1. Ba2BiNiO6 (Fm-3m): r2SCAN+U unsigned on-site spin magnetic moment (Ni, w/ SOC) 1.34 μB, net spin moment with SOC 1.00 μB per formula unit
2. NiPd6Au2 (C2/m): r2SCAN unsigned on-site spin magnetic moment (Ni, w/ SOC) 1.30 μB, unsigned on-site spin magnetic moment (Pd, w/ SOC) 0.22 μB, net spin moment with SOC 2.53 μB per formula unit